Simulation summary

Q: What does N12 give for CaCuZn in Imma?
A: The energy of formation is -0.12 eV per atom.

Q: What does DFT-LDA give for TiMo2Si6 in C222 (remark: doubtful: it includes the strain energy of another functional's geometry)?
A: The energy of formation is -0.60 eV per atom.

Task: estimate the DFT (PBEsol) result for K3GeSe3 in C2/m.
Answer: energy of formation -0.98 eV per atom

Q: What does RPA@r²SCAN give for Sr2AuAs in R-3m?
A: The energy of formation is -1.01 eV per atom.

Task: estimate the RPA@r²SCAN result for HfTiSi in P4/nmm.
Answer: energy of formation -0.69 eV per atom

Q: What does optB88-vdW give for MgCdBe4Te6 in P3m1 (remark: doubtful: it includes the strain energy of another functional's geometry)?
A: The energy of formation is -0.44 eV per atom.

Q: What does rVV10 give for In2Al3PAs4 in I-4m2 (remark: doubtful: it includes the strain energy of another functional's geometry)?
A: The energy of formation is -0.37 eV per atom.

Q: What does r2SCAN meta-GGA give for Nb2TaIr in P42/mmc?
A: The energy of formation is -0.50 eV per atom.